formula, space group, system, method, remark, result
SrCaMg4Al2Sn2, Amm2, -, DFT (PBEsol), -, density of states within about 0.2 eV of the Fermi level 0.276 states/eV per atom; shear modulus (Hill average) 30.77 GPa; Young's modulus (Hill average) 74.79 GPa; Poisson's ratio (Hill average) 0.215; longitudinal speed of sound in a polycrystal 5.015 km/s; transverse speed of sound in a polycrystal 3.021 km/s
TaVWRu, "P4mm, No. 99", under uniaxial strain of -1.5% in the [110] direction, r²SCAN+D3(BJ), -, "density of states within about 0.2 eV of the Fermi level 0.416 states/eV per atom; mean Fermi velocity 3.653 10⁵ m/s; energy relative to the unstrained cell 2.996 meV/atom; uniaxial stress, positive in tension -4.229 GPa"
RuPt3, "I4/mmm, No. 139", cell parameters taken from RuIr3, DFT-LDA, -, density of states within about 0.2 eV of the Fermi level 1.189 states/eV per atom; mean Fermi velocity 4.023 10⁵ m/s
Mn2FeGe, "F-43m, No. 216", -, rev-vdW-DF2+SOC, doubtful, "density of states within about 0.2 eV of the Fermi level 0.403 states/eV per atom; largest spin moment on one atom 2.354 μB; largest orbital moment on one atom, in size 0.011 μB"